* monoclinic zirconium(IV) oxide, Al(Zr)-F(O) complex, charge +1, spin 1/2, on the O site with 3 Zr at a mean 2.09 Å, about C1 symmetry, nucleus: Zr with 7 O at 2.03 to 2.32 Å, 2.13 Å from the atom with the most spin: DD-PBE0 on HSE06 geometries (remark: a lower, rearranged state exists; the isotropic part is numerically unsure by about 3 MHz; the isotropic part lacks core polarization) isotropic ⁹¹Zr hyperfine coupling a 12.9 MHz
* ordered Hf0.5Zr0.5O2 (Pc, monoclinic), Au(Hf), polar orthorhombic phase, Hf and Zr in alternate (001) planes, charge 0, spin 1/2, about C1 symmetry, nucleus: Zr with 7 O at 2.02 to 2.26 Å, 2.13 Å from the atom with the most spin: PBEsol on HSE06 geometries (remark: hardly checked against measurements for such a metal; the isotropic part is numerically unsure by about 3 MHz; the isotropic part lacks core polarization) isotropic ⁹¹Zr hyperfine coupling a 5.88 MHz